{"compound": "rhombohedral IrSr4S6", "space_group": "R-3c, rhombohedral", "method": "DFT (LDA)", "remark": "doubtful: the average over energy may be far from the value at the Fermi level itself, and can even change the other way", "density of states within about 0.4 eV of the Fermi level [states/eV per atom]": 0.554}
{"compound": "orthorhombic Ni2CoRuSi8", "space_group": "Fmmm, orthorhombic", "system": "Cu_Ni center, 1-in-4 replacement", "method": "DFT-PBEsol", "density of states within about 0.4 eV of the Fermi level [states/eV per atom]": 0.276}
{"compound": "hexagonal In3RhIr2Mg3", "space_group": "P-62m, hexagonal", "system": "neutral B_i center, periodic cell with 27 atoms", "method": "DFT-HSE06", "density of states within about 0.4 eV of the Fermi level [states/eV per atom]": 0.314}
{"compound": "La3Ni4Ga2", "space_group": "C2/m", "method": "MGGAC", "density of states within about 0.4 eV of the Fermi level [states/eV per atom]": 0.771}
{"compound": "β-MoGe2", "space_group": "I4/mmm", "system": "Pb substituting for Mo, 1 in 9", "method": "r2SCAN+rVV10", "density of states within about 0.4 eV of the Fermi level [states/eV per atom]": 0.297}
{"compound": "rhombohedral AuPd6Ba2B", "space_group": "R-3m, rhombohedral", "system": "neutral Pd_Au center, periodic cell with 40 atoms", "method": "mBEEF", "density of states within about 0.4 eV of the Fermi level [states/eV per atom]": 0.280}
{"compound": "Sc5Si2Te", "space_group": "Fmmm", "method": "DFT (LDA)", "density of states within about 0.4 eV of the Fermi level [states/eV per atom]": 1.250}
{"compound": "CaMgZn2Al", "space_group": "I-4m2", "method": "HISS", "density of states within about 0.4 eV of the Fermi level [states/eV per atom]": 0.390}
{"compound": "hexagonal Ag3Pt2La", "space_group": "P6/mmm, hexagonal", "system": "Y_La center, 1-in-6 replacement", "method": "DFT-HSE06", "density of states within about 0.4 eV of the Fermi level [states/eV per atom]": 0.293}
{"compound": "Cr3Si-type triniobium aluminide", "method": "rev-vdW-DF2", "density of states within about 0.4 eV of the Fermi level [states/eV per atom]": 1.277}
{"compound": "tetragonal Cu4Sc3Y", "space_group": "P4/mmm, tetragonal", "system": "Nb_Sc center (site 3 of 3), 1-in-12 replacement", "method": "DFT-PBEsol", "remark": "doubtful: the average over energy may be far from the value at the Fermi level itself, and can even change the other way", "density of states within about 0.4 eV of the Fermi level [states/eV per atom]": 0.860}
{"compound": "hexagonal Ni3Ta", "space_group": "P6_3/mmc, hexagonal", "method": "DFT-r2SCAN", "density of states within about 0.4 eV of the Fermi level [states/eV per atom]": 0.492}
{"compound": "monoclinic Y6Ge3Se2Te", "space_group": "C2/m, monoclinic", "method": "r2SCAN+D3(BJ)-ATM", "density of states within about 0.4 eV of the Fermi level [states/eV per atom]": 0.185}
{"compound": "La6PtSe5", "space_group": "C2/m", "system": "Hf substituting for La (site 1 of 2), 1 in 18", "method": "DFT-HSE06", "density of states within about 0.4 eV of the Fermi level [states/eV per atom]": 0.436}
{"compound": "PdCu4", "space_group": "C2/m", "system": "neutral Pd vacancy, 30-atom cell", "method": "r2SCAN+D3(BJ)-ATM", "density of states within about 0.4 eV of the Fermi level [states/eV per atom]": 0.302}
{"compound": "monoclinic WTa2Zr2C5", "space_group": "Cm, monoclinic", "system": "neutral Vac_C center (site 3 of 5), periodic cell with 30 atoms", "method": "DFT-r2SCAN", "density of states within about 0.4 eV of the Fermi level [states/eV per atom]": 0.299}